Simulation summary

compound	symmetry	case	method	remark	result
Ag3In3SnSb	Pmm2	+2.4% uniaxial strain along [010], other dimensions held	PBEsol	-	density of electronic states g(E) within roughly 0.2 eV on either side of the Fermi level 0.381 states/eV per atom; σ (uniaxial, tension positive) 2.184 GPa
Sc	Fm-3m, No. 225	-	revPBE	-	density of electronic states g(E) within roughly 0.2 eV on either side of the Fermi level 2.064 states/eV per atom; Fermi-surface average of vF 2.532 10⁵ m/s
WTi3Si2Ge2	Pm, No. 6	-	PBEsol	doubtful: the average over energy may be far from the value at the Fermi level itself, and can even change the other way	density of electronic states g(E) within roughly 0.2 eV on either side of the Fermi level 0.527 states/eV per atom
NiAs-type TiSb	-	initial structure: P63/mmc	PBE	-	density of electronic states g(E) within roughly 0.2 eV on either side of the Fermi level 0.932 states/eV per atom; Fermi-surface average of vF 2.436 10⁵ m/s